Compound; Space group; Case; Functional; Remark; Result; observed
ordered AlSe0.5S0.5; No. 160; 2D form, N = 3 layers; PBE0@PBE; doubtful; VBM depth below vacuum 6.4 eV; -
In6Se5S; No. 8; -; PBE+D3(BJ); -; computed energy gap 0.6 eV; -
Ta3S5Te; Cm; -; PBE+D3(BJ); -; "lattice parameter along the a axis 15.81 angstrom; lattice parameter b 3.327 angstrom; cell length c 7.450 angstrom; theoretical density 7.427 g/cm^3; average nearest-neighbour interatomic distance 2.466 angstrom; interaxial angle β in the conventional cell 108.6 °"; -
wurtzite mercuric selenide (11-20) surface; -; thickness t = 6.5 Å; DFT (PBEsol); -; computed minimum vertical band gap 1.064 eV; bulk HgSe (F-43m): band gap = 0.0 eV (zero-gap material)
MgTe3 (100) surface; No. 113; thickness t = 3.9 Å; r2SCAN meta-GGA; -; VBM depth below vacuum 5.0 eV; -
ordered Al0.5Ga0.5N; No. 115; neutral Al monovacancy, calculated in a cell of 32 atoms; r2SCAN0; doubtful: the cell, or its vacuum, may be too small for this result; "computed maximum gap around the Fermi energy 2.232 eV; computed gap between the highest occupied and lowest unoccupied levels 2.232 eV; net magnetic moment of the simulation cell (spin only) 1 μ_B; largest local magnetic moment (spin contribution) 0.378 μ_B"; -
titanium(II) sulfide (TiS); No. 187; (11-20) face, thickness t = 11.3 Å; DFT (PBEsol); -; "average nearest-neighbour interatomic distance 2.419 angstrom; slab thickness d between the centres of the outermost atoms 9.967 angstrom; min. internuclear distance 2.381 angstrom"; -
ordered Sn0.75Ge0.25Se; No. 8; 2D form, N = 2 layers; r2SCAN+rVV10; doubtful; VBM depth below vacuum 3.8 eV; -
gamma-CuTi-type TiAg (110) surface; -; thickness t = 8.1 Å; MACE-MPA-0 (machine-learned potential); -; surface energy per unit area 1.3 J/m2; -
GaSe; -; neutral Se vacancy in a sheet, 32-atom cell, Se-rich; DFT (PBEsol); -; defect formation enthalpy ΔH_f 2.2 eV; -
ordered GaAs0.4Sb0.6 (11-20) surface; No. 160; thickness t = 8.4 Å; DFT (PBE); doubtful: it includes the strain energy of another functional's geometry; surface energy per unit area 0.4 J/m2; -
C49-titanium disilicide (100) surface; -; thickness t = 3.5 Å; PET-OMAD-S (machine-learned potential); -; surface energy per unit area 2.2 J/m2; -